DFT results

1. interstitial H near the interface of HfO2/SiO2 on Si(110), 0.6 Å into the Si from interface 1, the upper (110) face of Si against SiO2, bonded to 1 Si at charge +1, bonded to 1 Si at charge -1: HISS (remark: one site in one model; a metastable level in HSE06; its depth differs with its charge; the same calculation in HSE06 missed its lab check) Et − Ev (0/-1), Si 0.83 eV
2. a regular Si-Si bond with added S near the interface of SiO2 on Si(001), 0.2 Å into the amorphous SiO2 from interface 2: HSE06 (remark: one site in one model; a metastable level; includes a wider rearrangement of the stack; this method missed its lab check) Et − Ev (+2/+1), Si 0.14 eV